According to r2SCAN+rVV10 with HSE06 band edges, selenium on the zinc site (SeZn) in CdZnSe2 (space group I-42d) has a number of unpaired spins in charge state +2 of 0.00, a number of unpaired spins in charge state +1 of 1, a number of unpaired spins in charge state 0 of 0.00, a number of unpaired spins in charge state -1 of 1 and a number of unpaired spins in charge state -2 of 0.00. At the r2SCAN with HSE06 band edges level, Mg on Ga's site in CuMg2GaS4 (space group I-42m) (remark: further charges may be stable) shows a number of unpaired spins in charge state 0 of 1 and a number of unpaired spins in charge state -1 of 0.00.